First-principles data

harmonic transition-state theory on optB88-vdW//rev-vdW-DF2 gives MoO2Cl2* dissociation to MoOCl2* + O* over the hexagonal MoSi2(10-11) surface with Si termination (remark: the same calculation in rev-vdW-DF2 missed its lab check on barriers; the barrier may be too low, as DFT didn't follow the whole path) a log10 of the rate constant of the forward reaction in s⁻¹ at 200 °C of 2.5, a log10 of the rate constant of the forward reaction in s⁻¹ at 300 °C of 4.3, a log10 of the rate constant of the forward reaction in s⁻¹ at 400 °C of 5.6, a log10 of the reverse rate constant in s⁻¹ at 300 °C, per site at unit coverages of -0.1 and a base-10 logarithm of the reactive sticking coefficient at 300 °C of 0.0.
harmonic transition-state theory on optB88-vdW//rev-vdW-DF2 predicts that Ru(acac)3* → Ru(CH3C(O)CHC(CH2)O)(acac)2* + H* on Ru(0001) (acac: acetylacetonate) (remark: the same calculation in rev-vdW-DF2 missed its lab check on barriers; an adsorbed state has a lower form, perhaps behind a barrier) has a log10 of the rate constant of the forward reaction in s⁻¹ at 200 °C of 11.9, a log10 of the rate constant of the forward reaction in s⁻¹ at 300 °C of 12.0 and a log10 of the rate constant of the forward reaction in s⁻¹ at 400 °C of 12.1.
harmonic transition-state theory on optB88-vdW//rev-vdW-DF2 gives the surface reaction CHC(CF)O_ads → CHC(C)O_ads + F_ads on single-crystal Cu(111) (remark: the same calculation in rev-vdW-DF2 missed its lab check on barriers) a log10 of the rate constant of the forward reaction in s⁻¹ at 200 °C of 4.3, a log10 of the rate constant of the forward reaction in s⁻¹ at 300 °C of 5.9, a log10 of the rate constant of the forward reaction in s⁻¹ at 400 °C of 7.0 and a log10 of the reverse rate constant in s⁻¹ at 300 °C, per site at unit coverages of 5.7.
harmonic transition-state theory on r²SCAN+rVV10//rev-vdW-DF2 gives the reaction SiI* + H* → HI* + Si* on Si-terminated ZrSi2(021) (axes c < a < b) (remark: the same calculation in rev-vdW-DF2 missed its lab check on barriers; a lower path, on which other bonds change too, may exist; only an estimate, as no saddle converged) a lg(k_f/s⁻¹) at 200 °C, site-normalised, unit coverages of -5.2, a lg(k_f/s⁻¹) at 300 °C, site-normalised, unit coverages of -2.0, a lg(k_f/s⁻¹) at 400 °C, site-normalised, unit coverages of 0.3 and a log10 of the reverse rate constant in s⁻¹ at 300 °C, per site at unit coverages of 11.2.
harmonic transition-state theory on optB88-vdW//rev-vdW-DF2 predicts that breakdown of Mo(C6H6)2* into Mo(C6H6)* and C6H6* on an Mo(110) surface carrying a preadsorbed H layer of 4.6 atoms per nm² (lateral cell area: 1.75 nm²) (remark: the same calculation in rev-vdW-DF2 missed its lab check on clean surfaces' barriers; a lower path, on which other bonds change too, may exist; the path may rise further; only an estimate, as no saddle converged; may be too fast, as any rise to the separated fragments isn't counted) has a log10 of the rate constant of the forward reaction in s⁻¹ at 200 °C of 0.4, a log10 of the rate constant of the forward reaction in s⁻¹ at 300 °C of 2.4 and a log10 of the rate constant of the forward reaction in s⁻¹ at 400 °C of 3.9.
harmonic transition-state theory on r²SCAN+rVV10//rev-vdW-DF2 predicts that RhF(ads) → Rh(ads) + F(ads) on B-covered Rh(111) (23.8 B atoms/nm²) (lateral cell area: 1.01 nm²) (remark: the same calculation in rev-vdW-DF2 missed its lab check on clean surfaces' barriers; the surface itself rearranges; a bond is so stretched that an adsorbate may be little more than its pieces; the layer rearranges into a lower form than its reference; the layer has a lower arrangement that the search missed; the saddle has no imaginary mode on a rigid slab; counts from the reactant's rearranged layer; the slab's lower magnetic state isn't used) has a log10 of the rate constant of the forward reaction in s⁻¹ at 200 °C of 10.6, a log10 of the rate constant of the forward reaction in s⁻¹ at 300 °C of 10.9 and a log10 of the rate constant of the forward reaction in s⁻¹ at 400 °C of 11.2.
harmonic transition-state theory on r²SCAN+rVV10//rev-vdW-DF2 gives the reaction Ir(cod)* → Ir* + cod* on Ir(211) (cod: 1,5-cyclooctadiene) (remark: the same calculation in rev-vdW-DF2 missed its lab check on barriers; only an estimate, as no saddle converged) a log10 of the rate constant of the forward reaction in s⁻¹ at 200 °C of -0.8, a log10 of the rate constant of the forward reaction in s⁻¹ at 300 °C of 1.6, a log10 of the rate constant of the forward reaction in s⁻¹ at 400 °C of 3.3 and a log10 of the reverse rate constant in s⁻¹ at 300 °C, per site at unit coverages of 2.8.
harmonic transition-state theory on RPBE//rev-vdW-DF2 gives the reaction CH2C(C)NH2* → CHC(C)NH2* + H* on Co(0001) a log10 of the rate constant of the forward reaction in s⁻¹ at 200 °C of 8.2, a log10 of the rate constant of the forward reaction in s⁻¹ at 300 °C of 9.1, a log10 of the rate constant of the forward reaction in s⁻¹ at 400 °C of 9.8 and a log10 of the reverse rate constant in s⁻¹ at 300 °C, per site at unit coverages of 7.9.